crystal	symmetry	case	functional	remark	result
MnFeCoNi	Pmmm	-	SevenNet-l3i5 (machine-learned potential)	doubtful: it relaxed to a cell whose proportions differ from the given one's by over 8%	wavenumber of the lowest-lying optical phonon at the Brillouin zone centre (negative if imaginary) 100.5 cm^-1
Sc2ZnGeO6	P-6m2	-	rigid-ion Morse (force field)	-	wavenumber of the lowest-lying optical phonon at the Brillouin zone centre (negative if imaginary) 82.62 cm^-1
VNbC2	P-6m2	-	GGA-PBEsol	-	wavenumber of the lowest-lying optical phonon at the Brillouin zone centre (negative if imaginary) 280.3 cm^-1
MgZnSe2	P3m1	-	DFT-LDA	doubtful	wavenumber of the lowest-lying optical phonon at the Brillouin zone centre (negative if imaginary) 46.85 cm^-1
SnGeO4	Cmmm	under uniaxial strain of -0.75% in the [010] direction	rigid-ion Morse (force field)	-	wavenumber of the lowest-lying optical phonon at the Brillouin zone centre (negative if imaginary) 170.6 cm^-1
Al5P3Sb2	R3m	-	MACE-MPA-0 (machine-learned potential)	-	wavenumber of the lowest-lying optical phonon at the Brillouin zone centre (negative if imaginary) 46.35 cm^-1
NbTe2 (niobium ditelluride)	P6_3/mmc	-	r2SCAN+rVV10	-	wavenumber of the lowest-lying optical phonon at the Brillouin zone centre (negative if imaginary) 24.30 cm^-1
In4P2AsSb	P-42m	-	DFT-LDA	-	wavenumber of the lowest-lying optical phonon at the Brillouin zone centre (negative if imaginary) 48.74 cm^-1
TiS2 (titanium disulfide)	-	2D sheet, in the unit cell of TiSe2	RPBE	doubtful	wavenumber of the lowest-lying optical phonon at the Brillouin zone centre (negative if imaginary) 25.87 cm^-1
Re3Mn3In2C2	P-4m2	-	GGA-PBEsol	not the ground state	wavenumber of the lowest-lying optical phonon at the Brillouin zone centre (negative if imaginary) 74.43 cm^-1
wurtzite GaN	P63mc	-	GFN1-xTB (tight binding)	-	wavenumber of the lowest-lying optical phonon at the Brillouin zone centre (negative if imaginary) 97.16 cm^-1
Ni2Bi3	P-3m1	-	PET-OMat-S (machine-learned potential)	-	wavenumber of the lowest-lying optical phonon at the Brillouin zone centre (negative if imaginary) 55.65 cm^-1
Cd2SnO4	Pbam	-	SevenNet-l3i5 (machine-learned potential)	-	wavenumber of the lowest-lying optical phonon at the Brillouin zone centre (negative if imaginary) 68.72 cm^-1
TaAg	P4/nmm	on the lattice of ZrAg	GGA-PBEsol	-	wavenumber of the lowest-lying optical phonon at the Brillouin zone centre (negative if imaginary) 89.62 cm^-1
InGaAlP3	Cm	-	GGA-PBEsol	-	wavenumber of the lowest-lying optical phonon at the Brillouin zone centre (negative if imaginary) 79.26 cm^-1; average ε_∞ 9.947; long-wavelength refractive index n_∞ averaged over polarisation directions 3.154
C11b NbSi2	I4/mmm	-	r²SCAN	-	wavenumber of the lowest-lying optical phonon at the Brillouin zone centre (negative if imaginary) 257.2 cm^-1
WMoTe4	P-6m2	-	optB88-vdW	-	wavenumber of the lowest-lying optical phonon at the Brillouin zone centre (negative if imaginary) 21.40 cm^-1
GeO (germanium monoxide)	-	2D sheet	GGA-PBEsol	-	wavenumber of the lowest-lying optical phonon at the Brillouin zone centre (negative if imaginary) 118.8 cm^-1
MnGeO3 (manganese metagermanate)	R3c	-	rigid-ion Morse (force field)	not the ground state; doubtful	wavenumber of the lowest-lying optical phonon at the Brillouin zone centre (negative if imaginary) 10.00 cm^-1
ZrSSe	C2/m	under uniaxial strain of +1.5% in the [010] direction	PBE+D3(BJ)	-	wavenumber of the lowest-lying optical phonon at the Brillouin zone centre (negative if imaginary) 65.64 cm^-1
rhombohedral molybdenum disulfide	-	ε_biax = -1.5% in the (0001) plane	GFN1-xTB (tight binding)	doubtful: it relaxed to a cell whose proportions differ from the given one's by over 8%	wavenumber of the lowest-lying optical phonon at the Brillouin zone centre (negative if imaginary) 245.4 cm^-1
Al3Cu	I4/mmm	-	PET-OMat-S (machine-learned potential)	-	wavenumber of the lowest-lying optical phonon at the Brillouin zone centre (negative if imaginary) 122.9 cm^-1
hcp Zn	P63/mmc	+2.25% biaxial strain in the (11-20) plane, other dimensions held	SevenNet-l3i5 (machine-learned potential)	-	wavenumber of the lowest-lying optical phonon at the Brillouin zone centre (negative if imaginary) 45.57 cm^-1
ThOs2Si2	I4/mmm	[001] axis strained by +3%, remaining dimensions unchanged	GGA-PBEsol	-	wavenumber of the lowest-lying optical phonon at the Brillouin zone centre (negative if imaginary) 91.57 cm^-1